DFT results

the fcc Cu(111) / 7 atomic planes of Ta-terminated rock-salt TaN(111) / 4 atomic planes of hcp Ru(0001) / fcc Cu(111) junction (listed from the bottom up, matched at 13:9:12:13 surface cells, strained by up to 1.6%, each crystal's close-packed rows turned from the last one's by 14° then 30° then 16°, the two leads aligned) was studied in r²SCAN + Landauer transport (remark: this method missed its lab check on sharp joins of pure metals; an idealized interface; a lower structure may exist), where its specific resistance equals 2.66 fΩ m², its mean electron reflection probability equals 74.7 % and its Landauer conductance per area equals 0.2809 ×10¹⁵ S/m².

Within r²SCAN+rVV10, the etch step *WCl4 + *Cl → WCl5(g) (the W is an adatom, and takes Cl from the terrace) on W(110) with 3.5 Cl per nm² on its terrace (1.13 nm² cell) (remark: not checked against measurements) is found to have an activation barrier (from the start of the path) of 0.99 eV and a reverse barrier (from an intermediate) of 0.43 eV.